Simulation summary

Formula; System; Theory; Result
gaseous Zn(vinyl)Cl; -; PBE0-D3(BJ); "central-atom-to-ligand Zn-C distance 1.896 Å; central-atom-to-ligand Zn-Cl distance 2.085 Å; IAO atomic charge at the Zn centre 1.24 e; QTAIM charge on the central Zn 0.95 e"
gaseous ZnMe2(PH3); name: dimethyl(phosphine)zinc; ωB97X-D3(BJ); "r(Zn-C) (center to ligand) 1.961 Å; Zn–P distance 2.888 Å; angle C-Zn-C 169 deg; minimum bond angle θ(C–Zn–P) 88 deg; max. bond angle C-Zn-P 103 deg"